{"compound": "InGaZnO4 (amorphous, low density, 4.75 g/cm³)", "system": "O atom (bonded to 2 In and 1 Ga; 3.03 Å from the defect) at an O vacancy (charge +2; the missing O was bonded to 2 In and 1 Ga; nearest metals In at 1.9 Å, In at 2.5 Å, Ga at 2.7 Å, Ga at 3.4 Å and In at 3.8 Å)", "method": "LAK on r2SCAN geometries", "remark": "such values missed their lab check; a learned potential made the glass", "nuclear quadrupole coupling constant C_Q of ¹⁷O [MHz]": 4.48}
{"compound": "amorphous In-Ga-Zn oxide (In:Ga:Zn = 1:3:6)", "system": "O atom (bonded to 1 Ga and 3 Zn at 1.90 to 2.21 Å), defect-free, quenched sample 3", "method": "r²SCAN", "remark": "such values missed their lab check; a learned potential made the glass", "nuclear quadrupole coupling constant C_Q of ¹⁷O [MHz]": 4.65, "quadrupole asymmetry parameter η": 0.80}
{"compound": "non-crystalline In–Ga–Zn oxide with [In]:[Ga]:[Zn] = 1:3:2", "system": "O atom (bonded to 2 In, 1 Ga and 1 Zn; 3.38 Å from the defect) at interstitial H (charge +1; as a hydroxyl; nearest metals Zn at 2.4 Å, In at 2.4 Å, Zn at 2.5 Å, Zn at 2.7 Å and Zn at 2.7 Å)", "method": "LAK on r2SCAN geometries", "remark": "such values missed their lab check; a learned potential made the glass", "nuclear quadrupole coupling constant C_Q of ¹⁷O [MHz]": -2.36}
{"compound": "amorphous In-Ga-Zn oxide (In:Ga:Zn = 3:1:2)", "system": "O atom (bonded to 3 In and 1 Zn; 3.38 Å from the defect) at interstitial H (charge -1; as a hydroxyl; nearest metals Zn at 2.2 Å, In at 2.4 Å, In at 2.6 Å, In at 2.7 Å and Ga at 3.0 Å)", "method": "r²SCAN", "remark": "such values missed their lab check; a learned potential made the glass; metals trap two of the electrons, and in HSE06 such forms are almost never as stable as charge +1", "nuclear quadrupole coupling constant C_Q of ¹⁷O [MHz]": -2.06, "quadrupole asymmetry parameter η": 0.40}
{"compound": "non-crystalline In–Ga–Zn oxide with [In]:[Ga]:[Zn] = 2:1:1", "system": "O atom (bonded to 1 Ga and 2 Zn; 3.23 Å from the defect) at an O vacancy (charge 0; the missing O was bonded to 1 In, 1 Ga and 1 Zn; nearest metals Ga at 1.5 Å, In at 1.9 Å, Zn at 2.5 Å, Ga at 3.4 Å and Zn at 3.5 Å)", "method": "HSE06 on r2SCAN geometries", "remark": "such values missed their lab check; a learned potential made the glass", "nuclear quadrupole coupling constant C_Q of ¹⁷O [MHz]": 4.42}
{"compound": "non-crystalline In–Ga–Zn oxide with [In]:[Ga]:[Zn] = 1:2:1", "system": "O atom (bonded to 3 Ga; 3.87 Å from the defect) at an O vacancy (charge 0; the missing O was bonded to 3 In; nearest metals In at 1.8 Å, In at 2.0 Å, In at 2.6 Å, Ga at 3.4 Å and Ga at 4.0 Å)", "method": "LAK on r2SCAN geometries", "remark": "such values missed their lab check; a learned potential made the glass; includes a lasting rearrangement of the glass", "nuclear quadrupole coupling constant C_Q of ¹⁷O [MHz]": 5.60}
{"compound": "amorphous In-Zn oxide (In:Zn = 1:2)", "system": "O atom (bonded to 3 In and 1 Zn; 3.10 Å from the defect) at an O vacancy holding one H (charge -1; as H on metal; the missing O was bonded to 4 In; nearest metals In at 1.9 Å, In at 2.2 Å, In at 2.3 Å, In at 2.7 Å and Zn at 2.9 Å)", "method": "r²SCAN", "remark": "such values missed their lab check; a learned potential made the glass; it may ionize in a larger cell; metals trap two of the electrons, and in HSE06 such forms are almost never as stable as charge +1", "nuclear quadrupole coupling constant C_Q of ¹⁷O [MHz]": -2.05, "quadrupole asymmetry parameter η": 0.32}
{"compound": "a-In-Zn-O (cation ratio In:Zn = 1:1)", "system": "O atom (bonded to 3 In and 1 Zn; 3.91 Å from the defect) at interstitial H (charge -1; as a hydroxyl; nearest metals In at 2.6 Å, In at 2.7 Å, In at 2.7 Å, Zn at 2.9 Å and Zn at 3.1 Å)", "method": "LAK on r2SCAN geometries", "remark": "such values missed their lab check; a learned potential made the glass; metals trap two of the electrons, and in HSE06 such forms are almost never as stable as charge +1; includes a lasting rearrangement of the glass", "nuclear quadrupole coupling constant C_Q of ¹⁷O [MHz]": -1.52}
{"compound": "non-crystalline In–Ga–Zn oxide with [In]:[Ga]:[Zn] = 3:1:1", "system": "O atom (bonded to 3 In and 1 Zn; 3.04 Å from the defect) at interstitial H (charge -1; as a hydroxyl; nearest metals In at 2.7 Å, In at 2.8 Å, In at 2.9 Å, In at 3.0 Å and Zn at 3.1 Å)", "method": "HSE06 on r2SCAN geometries", "remark": "such values missed their lab check; a learned potential made the glass; metals trap two of the electrons, and in HSE06 such forms are almost never as stable as charge +1; includes a lasting rearrangement of the glass", "nuclear quadrupole coupling constant C_Q of ¹⁷O [MHz]": 2.80}
{"compound": "a-In-Ga-O (cation ratio In:Ga = 1:1)", "system": "O atom (bonded to 1 In and 2 Ga at 1.86 to 2.13 Å), defect-free, quenched sample 1", "method": "r2SCAN with semicore states", "remark": "such values missed their lab check; a learned potential made the glass", "nuclear quadrupole coupling constant C_Q of ¹⁷O [MHz]": 4.74}
{"compound": "non-crystalline In–Ga–Zn oxide with [In]:[Ga]:[Zn] = 10:1:1", "system": "O atom (bonded to 3 In at 2.05 to 2.12 Å), defect-free, quenched sample 1", "method": "r²SCAN", "remark": "such values missed their lab check; a learned potential made the glass", "nuclear quadrupole coupling constant C_Q of ¹⁷O [MHz]": 4.32, "quadrupole asymmetry parameter η": 0.29}
{"compound": "a-In-Zn-O (cation ratio In:Zn = 1:3)", "system": "O atom (bonded to 2 In and 2 Zn; 2.90 Å from the defect) at an O vacancy (charge 0; the missing O was bonded to 1 In and 3 Zn; nearest metals Zn at 1.7 Å, Zn at 1.8 Å, In at 2.0 Å, Zn at 2.4 Å and In at 3.3 Å)", "method": "r²SCAN", "remark": "such values missed their lab check; a learned potential made the glass", "nuclear quadrupole coupling constant C_Q of ¹⁷O [MHz]": 2.57, "quadrupole asymmetry parameter η": 0.55}